Calculated properties

| Crystal | Space group | Case | Theory | Remark | Result |
|---|---|---|---|---|---|
| the reaction Al(N(CH3)2)3* → Al(N(CH3)2)2* + N(CH3)2* on Al-terminated θ-CuAl2(001) precovered with 2.2 dmap per nm² | - | 1.83 nm² cell, dmap: 1-dimethylamino-2-propoxide | harmonic transition-state theory on RPBE//rev-vdW-DF2 | the surface itself rearranges; the layer rearranges into a higher form than its reference, and a lower one may exist; any barrier to entering the layer is left out; may be too fast, as any rise to the separated fragments isn't counted | log10 of the reactive sticking coefficient at 300 °C, neglecting site blocking by the layer -29.9 |
| the reaction SiH3Cl* → SiH2Cl* + H* on Ru/Si-terminated CsCl-type RuSi(110) precovered with 14.4 Si per nm² | - | 0.97 nm² cell | harmonic transition-state theory on r²SCAN+rVV10//rev-vdW-DF2 | the same calculation in rev-vdW-DF2 missed its lab check on clean surfaces' barriers | log₁₀ of the forward rate constant kf (s⁻¹) at 200 °C 4.3; log₁₀ of the forward rate constant kf (s⁻¹) at 300 °C 5.5; log₁₀ of the forward rate constant kf (s⁻¹) at 400 °C 6.4; common logarithm of the reaction probability per molecule striking the surface from the gas at 300 °C -7.0 |
| MgZnO2 (Pmc21) with Nb on 12.5% of the Mg sites (2.6×10²¹ cm⁻³) | - | ordered alloy, periodic array of neutral dopants, at the undoped r2SCAN lattice, no spin-orbit coupling | DFT (r2SCAN) | not checked against measurements | electron–dopant coupling strength (RMS matrix element × cell volume, Δk = 0.96 Å⁻¹, 1.88 eV from the CB edge) 21 eV Å³ |
| rock-salt Al0.67Sc0.33N co-doped with 2.08 at.% Zn and 2.08 at.% Hf (cation basis) | - | fully relaxed, single Al30Sc16HfZnN48 SQS | r²SCAN+rVV10 | this method missed its lab check | E − Ewz 105.7 meV per formula unit |
| amorphous Ga-Zn-O with Ga:Zn = 1:1 | - | O atom (of a hydroxyl; neighbours Ga at 1.92 Å (which has 4 O), Ga at 1.95 Å (4 O); H at 0.974 Å; 0.97 Å from the defect) at an O vacancy holding two H (charge +2; as one H on metal and a hydroxyl; the missing O was bonded to 2 Ga and 1 Zn; nearest metals Ga at 1.9 Å, Ga at 1.9 Å, Ga at 3.5 Å, Zn at 3.8 Å and Ga at 3.8 Å) | DFT (r2SCAN) | such values missed their lab check; a learned potential made the glass; includes a lasting rearrangement of the glass; the sign means little, as η is near 1 | ¹⁷O quadrupolar coupling constant C_Q 7.39 MHz; EFG asymmetry parameter η 0.81 |
| orthorhombic zirconium disilicide | #63 | Cr interstitial (Cr_i) | PBEsol on r²SCAN geometries | not checked against measurements | heat of solution of Cr from bulk chromium 0.44 eV |
| monoclinic zirconia | #14 | Sc replacing Zr (Sc_Zr), spin-polarized, total moment 1 μB at charge state 0 and 0 μB at charge state -1 | hybrid DFT (HSE06) | the same atoms are lower as another defect; the host also self-traps holes; such energies were too low in their lab check | vertical excitation energy from the VBM to the defect level, initial charge state 0 1.92 eV |
| adsorbate-free Y2O3(111) (bixbyite) | - | reaction Y* + 3 CF3COOH(g) → Y vacancy holding 3 H + Y(CF3COO)3(g) at a top Y atom (originally bonded to 5 O), 1.94 nm² surface cell | rev-vdW-DF2//r²SCAN+rVV10 | r2SCAN+rVV10 missed its lab check on which materials etch | net reaction energy per atom removed -0.85 eV |
| cubic gallium arsenide | - | Rh replacing Ga (Rh_Ga), spin-polarized, total moment 2 μB at charge state 0 and 3 μB at charge state -1 | DFT (r2SCAN) | the spin is unsure; such values missed their lab check | full width at half maximum of the emission band at 0 K for electron capture at charge 0 0.11 eV |
| Ag | Fm-3m | Al migration by the vacancy mechanism, on Ag's site, paired with a vacancy of Ag | optB86b-vdW on r²SCAN geometries | the same calculation in r2SCAN missed its lab check on differences between solutes | diffusion activation energy at the equilibrium vacancy concentration 1.45 eV; extrinsic diffusion activation energy (fixed vacancy concentration) 0.50 eV |
| Ge:Ti (Fd-3m, [Ti] = 6.8×10²⁰ cm⁻³, 1.56% of Ge sites) | - | host at its undoped r2SCAN lattice constants, with an ordered array of neutral impurities | DFT (r2SCAN) | - | mean stress-free linear lattice strain 0.166 %; solute lattice expansion coefficient (linear strain per solute number density) 2.43 Å³ |
| Al(C2H5)3* → Al(C2H5)2* + C2H5* on C2H5-precovered (5.2 nm⁻²) Al/Sc-terminated Al3Sc(111) | - | surface cell area 1.16 nm² | r²SCAN+rVV10//rev-vdW-DF2 | the same calculation in rev-vdW-DF2 missed its lab check on clean surfaces' barriers; the layer rearranges into a higher form than its reference, and a lower one may exist; it binds differently on the clean surface | transition-state energy relative to that on the clean surface, both referenced to the gas phase 2.61 eV |
| V_O–N complex near the interface of Al2O3 with Ga-terminated GaAs(001) | - | 0.1 Å into the amorphous Al2O3 from interface 1, the upper cation-terminated (001) face of GaAs against Al2O3 | hybrid DFT (HSE06) | one site in one model; shallow levels aren't counted | energetically favoured charge state with EF at the top of the GaAs valence band 0.00 e; stable charge state at the CBM of GaAs -1 e |
| homogeneous gas reaction CrO2Cl2 + HI → CrO(OH)Cl2I (addition route) | - | - | PBE0-D3(BJ) on a saddle from the learned potential OrbMol-v2 | not checked against measurements; DFT didn't confirm this saddle | relative electronic energy ΔE of the singlet TS (separated reactants as zero) 4.9 kJ mol⁻¹ |
| Re(0001) bearing 3.8 terrace Br per nm² | - | etch step *ReBr3 + *Br → ReBr4(g) (the Re is an adatom, and takes Br from the terrace), 1.05 nm² surface cell | rev-vdW-DF2//r²SCAN+rVV10 | not checked against measurements; other bonds change too | ΔEr for forming the adsorbed products, before they desorb 0.01 eV |
| amorphous In-Ga-Zn-O (In:Ga:Zn = 1:1:2) | - | Zn atom (neighbours O at 1.89, 1.91, 1.98 and 2.38 Å; nearest metal Ga at 2.79 Å; 2.49 Å from the defect) at an O vacancy (charge +2; the missing O was bonded to 4 Zn; nearest metals Zn at 2.2 Å, Zn at 2.5 Å, Zn at 2.6 Å, Ga at 3.3 Å and Ga at 3.6 Å) | r²SCAN ΔSCF | not checked against measurements; a learned potential made the glass; without the cell's charged background, about 0.2 eV higher per unit of positive charge | Zn 2p XPS binding energy shift vs. the mean over Zn atoms in the defect-free film 0.96 eV |
| amorphous-state HfOF2 | - | reaction HfH2* + F* + SiH4(g) → HfH3* + SiH3F(g) at a top Hf atom (originally bonded to 6 F), 1.39 nm² surface cell | rev-vdW-DF2//r²SCAN+rVV10 | not checked against measurements; one site of one small amorphous model | ligand uptake energy (negative = exothermic) 0.39 eV |
| threefold-coordinated Ga atom with one dangling bond and three As neighbours, near the interface between HfO2 and GaAs(110) | - | 1.0 Å into the GaAs from interface 1, the upper (110) face of GaAs against HfO2, total charge 0, reaction: Ga• + H2O → Ga-OH + H | hybrid DFT (HSE06) | one path at one site in one model; the released atom ends up bonded, not free; may include a change elsewhere in the stack; not checked against measurements | apparent reaction barrier measured from the isolated neutral dangling bond and gaseous H2O 0.96 eV; ΔEFS vs. DB⁰ + H2O(g) -0.27 eV |
| (-111)-oriented monoclinic HfO2 after surface hydroxylation (2.3 × 10¹⁴ terminal and 2.3 × 10¹⁴ bridging OH groups/cm²) | - | surface Hf atom (bonded to 6 O, and to Br of the adsorbate; 1.6 Å below the adsorbate-free surface's top heavy atom; one of 3 alike) beside reacted SiBr4 (split into Br3Si (on Hf and O) and Br (on Hf)), areal coverage of 0.76 per square nanometer | r²SCAN ΔSCF on r²SCAN+rVV10 geometries | its lab check passed, but had no case like this; its calibration, in a metal, may not carry over; other products may be lower; less sure for a transition metal in a compound | Hf 4f7/2 binding energy (referenced to the vacuum level of the adsorbate-free surface, calibrated to one measured line) 21.61 eV |
| H-covered Ge(001)-2×1 | - | reaction GeH3SiH3(g) + H* → GeH3* + SiH4(g) (exchange with a surface group; the two bonds swap partners) at a surface Sn atom next to Ge, 2.56 nm² cell | ωB97M-V//r²SCAN+rVV10 | not checked against measurements | adsorption energy before reaction (negative if bound) -0.47 eV; energy change from the separated reactants to the separated products, at the energetically preferred site found -0.54 eV |
| initially clean Nb(110) after adsorption of 1.1 F atoms per nm² | - | reaction F(g) → F(surface), 0.92 nm² surface cell | RPBE//r²SCAN+rVV10 | r2SCAN+rVV10 missed its lab check | average reaction energy from zero to this coverage -5.29 eV |
| restructured form of amorphous SiO2 with F | - | one impact of a neutral 5 eV O atom, normal incidence, impact line 0.56 Å from a F atom 1.4 Å below the top and 0.92 Å from a Si atom 2.3 Å below the top, slab at 0 K, at peak force on the projectile | r²SCAN+rVV10 on r²SCAN geometries | not checked against measurements; one trajectory, not a mean; a learned potential made the glass | potential energy change ΔE_pot from the resting slab and far-off projectile 3.51 eV |
| aqueous [AsO3(C6H5O2)]²⁻ ion | - | tetrahedral, singlet, ligand bound by 1 phenolic O, protonated at phenolic O; ligand, in any protonation state: catecholate | ωB97M-V/SMD//B3LYP-D4 with 12 explicit outer waters | - | net intrinsic atomic orbital charge of the outer-sphere water molecules -0.61 e |
| β-Si3N4(0001) with 6.0 NH2 and 6.0 NH per nm² | - | band of the scissor of NH2 bonded to Si (one mode per cell) at the reacting site after the step N-HfCl2(NH2)* + NH3 → N-HfCl(NH2)2* + HCl (earlier: HfCl4 binds at N-H and loses Cl as HCl, then NH3 replaces the grafted group's Cl with NH2, releasing HCl), 1.5 nm² cell | r²SCAN+rVV10 | such values missed their lab check in r2SCAN+rVV10; the product may have lower forms | harmonic frequency 1601 1/cm; harmonic frequency with H replaced by D 1186 1/cm |
| Al on Ga's site with added H near the interface of amorphous Al2O3 on β-Ga2O3(-201) | - | at a depth of 0.5 Å inside the β-Ga2O3, measured from interface 1 | DFT (r2SCAN) | one site in one model; not checked against measurements | binding energy (positive if bound) relative to interstitial H 4.3 Å into the β-Ga2O3 (Fermi level at the VBM of β-Ga2O3) 0.19 eV; binding energy (positive if bound) relative to interstitial H 4.3 Å into the β-Ga2O3 (Fermi level at mid-gap of β-Ga2O3) 0.19 eV; binding energy (positive if bound) relative to interstitial H 4.3 Å into the β-Ga2O3 (Fermi level at the CBM of β-Ga2O3) 0.19 eV |
| Si(111), with one OH on each top Si atom, after replacing 2.6 OH per nm² by F | - | 1.15 nm² cell | HSE06//r²SCAN+rVV10 | r2SCAN+rVV10 missed its lab check on level shifts | vacuum potential energy step change from the unmodified surface, relative to the deep-slab potential 0.62 eV |
| amorphous InGaZnO4 (cooled at 3 K/ps) | - | 17 O atoms (those within 4 Å of the defect) at an O vacancy with one H 2.1 Å away (charge -1; as H on metal; the missing O was bonded to 2 In, 1 Ga and 1 Zn; the metals nearest to the vacant site are In at 1.3 Å, In at 2.1 Å, Ga at 2.3 Å, Zn at 2.7 Å and Ga at 3.4 Å) | DFT (r2SCAN) | not checked against measurements; a learned potential made the glass; metals trap two of the electrons, and in HSE06 such forms are almost never as stable as charge +1; without the cell's charged background, about 0.2 eV higher per unit of positive charge | average O 1s XPS binding-energy shift (initial-state approximation, referenced to the same atoms without the defect) 0.09 eV |
| initially bare TiN(100), with N replaced by 2 O at 2.8 per nm² | - | recoil ejection of TiO3 from the surface, 19.26 eV recoil along the outward surface normal applied to TiO3 as a unit, bridging ligands included, 3 Ti-N and 8 O-Ti surface bonds, Ti 1.64 Å beneath the topmost atom, 0.71 nm² supercell, T = 0 K, single MD trajectory | r²SCAN molecular dynamics | - | upward displacement of the TiO3 after 98.7 fs 3.52 Å; upward displacement of the TiO3 after 127.68 fs 4.02 Å; upward displacement of the TiO3 after 161.36 fs 4.52 Å |
| GeSe2 with an amorphous structure | - | reaction Ge-Se + H2O → Ge-OH + H-Se of one molecule with one Ge-Se bond, site selected as typical, Ge–Se distance 2.4 Å, first shell of 4 Se for the attacked Ge and 2 Ge for the leaving Se, Ge–Se–Ge = 101° | rev-vdW-DF2 on r²SCAN+rVV10 geometries | barely checked against measurements; a learned potential made the glass; probably about 0.2 eV too low, to judge by coupled cluster on molecules; the highest of 2 saddles | relative TS energy ΔETS (w.r.t. the gas-phase reactant and guest-free glass) 1.02 eV; reaction barrier measured from the molecule's most stable state beside the bond 1.38 eV |
| decomposition of adsorbed MoN(PF3)3 to adsorbed MoN(PF3)2 and PF3 over the Mo/N-terminated (001) surface of β-Mo2N | - | - | harmonic transition-state theory on r²SCAN+rVV10//rev-vdW-DF2 | the same calculation in rev-vdW-DF2 missed its lab check on barriers; the program warned about an electronic state | log₁₀ of the forward rate constant kf (s⁻¹) at 200 °C 4.8; log₁₀ of the forward rate constant kf (s⁻¹) at 300 °C 6.4; log₁₀ of the forward rate constant kf (s⁻¹) at 400 °C 7.5 |
| amorphous Ga-Zn-O with Ga:Zn = 5:1 | - | Ga atom (bonded to 4 O; 3.64 Å from the defect) at interstitial H (charge -1; as H on metal; nearest metals Ga at 1.6 Å, Zn at 2.0 Å, Ga at 3.1 Å, Zn at 3.1 Å and Zn at 3.2 Å) | DFT (r2SCAN) | such values missed their lab check; a learned potential made the glass; usually not the lowest form at this charge; includes a lasting rearrangement of the glass | C_Q (e²qQ/h) of ⁷¹Ga 18.2 MHz; EFG asymmetry parameter η 0.29 |
| H-terminated Ge(111) with one H per top-layer Ge atom | - | etch step (*Ge)SiBr3 + Br(g) → *Ge• + SiBr4(g) (Br• breaking the last Si-Ge back bond, from the Si side), 1.25 nm² surface cell | rev-vdW-DF2//r²SCAN+rVV10 | r2SCAN+rVV10 missed its lab check on barriers; a barrierless path may exist; its electronic state is in doubt; semilocal DFT tends to lower or remove radicals' barriers | Ea,rev (from the adsorbed products) 1.27 eV; overall activation energy with desorption included, taken as the largest climb from any state to a later one 0.31 eV |